DFT results

Crystal, Space group, Method, "Calculated energy gap, corrected for any spin-orbit coupling, minus the depth of the self-trapped hole (STH) state measured from the VBM [eV]"
Na₂HI, P4/nmm, "derived from HSE06, and from the study of self-trapping (r2SCAN+rVV10, with the carrier's self-interaction removed), with any spin-orbit correction", 0.69